DFT results

KRuO3 [No. 148] by r²SCANh => highest magnetic moment on any atom 1.51 μB, magnetisation μ0M 0.00 T
Ca2Bi [No. 139] by DFT (r2SCAN) => modulus of rigidity (G) 27 GPa, Young's modulus E 64 GPa
KBa2IO6 [No. 225] by DFT (r2SCAN) => net magnetization 0.00 μ_B/atom
LuCo5Pt4 [No. 139] by DFT (r2SCAN) => cell volume per atom 13.8 Å^3/atom
KScMo2O8 [No. 164] by DFT (r2SCAN) => calculated band gap Eg 4.11 eV
Co2GaAl4 [No. 63] by DFT (r2SCAN) => cell volume per atom 13.5 Å^3/atom
Gd2Co6Ni9Rh2 [No. 166] by DFT (PBE) => net magnetization 0.05 μ_B/atom
K6CdO4 [P63mc] by DFT (r2SCAN) => cell volume per atom 19.5 Å^3/atom
Ca2Ge2ICl5 [R-3m] by r²SCAN+rVV10 => D_calc 3.06 g/cm^3, formation energy with respect to competing phases 44 meV atom⁻¹, cohesive energy Ec 3.89 eV atom⁻¹
CsCu3TiS4 [Pma2] by DFT (PBE) => cell volume per atom 25.6 Å^3/atom
SrAu2SnSe4 [No. 23] by HSEsol => net magnetization 0.00 μ_B/atom
Li2IrSn2 [No. 141] by DFT (r2SCAN) => E_form -0.39 eV atom⁻¹
AgVF8 [No. 2] by r²SCAN+U => E_form -2.07 eV atom⁻¹
MgAl2H8 [No. 12] by hybrid DFT (HSE06) => calculated band gap Eg 3.52 eV
Rb2Mn3Te4 [No. 68] by r²SCAN+rVV10 => E_form -0.91 eV atom⁻¹
Li2BeH4 [No. 148] by DFT (r2SCAN) => r2SCAN-calculated ε_inf 2.19
ScCrN2 [No. 166] by DFT (PBE) => cell volume per atom 9.9 Å^3/atom
Cs2NiPdF6 [No. 123] by r²SCAN+U => cell volume per atom 15.7 Å^3/atom
Co4F11 [No. 1] by DFT (r2SCAN) => E_form -2.13 eV atom⁻¹
BaSrS2 [R-3m] by DFT (r2SCAN) => E_form -2.43 eV atom⁻¹
WMnB2 [No. 119] by DFT (r2SCAN) (remark: the magnetic order is undecided) => net magnetization 0.00 μ_B/atom
Ag2ZnHfTe4 [P-42m] by HSE06 under pressure (with r²SCAN's cells and pressures) => HSE06 bandgap deformation potential dE_g/dlnV 1.26 eV, volume deformation potential aV of the smallest direct HSE06 gap 0.40 eV
aragonite-type NdBO3 by DFT (PBE) (remark: 4f moments left out) => net magnetization 0.00 μ_B/atom
Ce2O3 [P-3m1] by DFT (r2SCAN) => net magnetization 0.00 μ_B/atom